- I8PaZn2 (C2/m, #12): r²SCAN+rVV10 zinc 3d occupation number per atom 10, normalized first moment of the occupied Zn 3d projected density of states about the VBM -7.68 eV, protactinium 6d occupation number per atom 2.4, protactinium 5f occupation number per atom 1.9, normalized first moment of the occupied Pa 5f projected density of states about the VBM -0.88 eV, iodine 5p occupation number per atom 5.3
- CuGeY2 (Amm2, #38): r2SCAN germanium 4p occupation number per atom 3.4, Ge 4p-band center vs. E_F (occupied states) -2.29 eV
- CdNp2Rb2Se6 (C2/m, #12): r²SCAN+rVV10 rubidium 4p occupation number per atom 6.0, normalized first moment of the occupied Rb 4p projected density of states about the VBM -10.68 eV, cadmium 4d occupation number per atom 10, normalized first moment of the occupied Cd 4d projected density of states about the VBM -7.95 eV, neptunium 6d occupation number per atom 2.3, neptunium 5f occupation number per atom 3.9
- Br8Co2Cs3Li (P-3m1, #164): r²SCAN+U+rVV10 cesium 5p occupation number per atom 6.0, normalized first moment of the occupied Cs 5p projected density of states about the VBM -6.67 eV, cobalt 3d occupation number per atom 7.3, normalized first moment of the occupied Co 3d projected density of states about the VBM -3.06 eV, bromine 4p occupation number per atom 5.7, normalized first moment of the occupied Br 4p projected density of states about the VBM -1.33 eV
- GaMoTiV (F-43m, #216): r2SCAN titanium 3d occupation number per atom 2.9, Ti 3d-band center vs. E_F (occupied states) -2.02 eV, vanadium 3d occupation number per atom 3.9, V 3d-band center vs. E_F (occupied states) -1.82 eV, molybdenum 4d occupation number per atom 5.4, Mo 4d-band center vs. E_F (occupied states) -2.36 eV
- Ag2PbMnF8 (P2/m): r²SCAN+U silver 4d occupation number per atom 9.9, normalized first moment of the occupied Ag 4d projected density of states about the VBM -1.09 eV, lead 6s occupation number per atom 1.9, normalized first moment of the occupied Pb 6s projected density of states about the VBM -5.86 eV, lead 6p occupation number per atom 0.6, normalized first moment of the occupied Pb 6p projected density of states about the VBM -4.35 eV
- CoGa2Ti2 (I41/amd, #141): r2SCAN gallium 4p occupation number per atom 2.5, Ga 4p-band center vs. E_F (occupied states) -3.24 eV
- IK5O6 (C2/m, #12): r2SCAN potassium 3p occupation number per atom 6.0, normalized first moment of the occupied K 3p projected density of states about the VBM -12.40 eV, iodine 5p occupation number per atom 1.5, normalized first moment of the occupied I 5p projected density of states about the VBM -5.32 eV, oxygen 2p occupation number per atom 5.1, normalized first moment of the occupied O 2p projected density of states about the VBM -1.53 eV